Computed values

clean Si(111)-2×2 with adatoms, band of the symmetric Si-H stretch of SiH2 bonded to two Si (one mode per cell) at the reacting site after the step Si2H6(g) → Si2H5* + H* (at an adatom and the nearest rest atom (bare Si and bare Si)), 1.5 nm² cell by PBEsol (remark: the product may have lower forms) => bond length averaged over the stretching bonds 1.505 Å
amorphous SiO2 with 4.1 OH per nm², band of the Si-O stretch of OH bonded to Si (mixed with the motion of the slab's own bonds; 3 modes per cell) at the reacting site before the step O-H* + SiMe3Cl → O-SiMe3* + HCl, 1.5 nm² cell by PBEsol (remark: one small patch, and a learned potential made the glass) => bond length averaged over the stretching bonds 1.627 Å